PET-OMat-S (machine-learned potential) run on SnGeSi14 (No. 111), neutral missing Si atom (v(Si)) (site 2 of 5), 32-atom cell, from the pure elements finished: defect formation energy = 2.98 eV